Formula  System  Theory  Ground-state Bader charge of Se [e]  Change in Se Bader charge relative to the perfect crystal [e]
2H-tungsten(IV) selenide  molybdenum–phosphorus complex (Mo_W–P_Se), 2H polytype, at the measured lattice, charge -1, atom: Se with 1 Mo at 2.52 Å and 2 W at 2.52 Å, 2.5 Å from the defect  r2SCAN  -0.54  0.00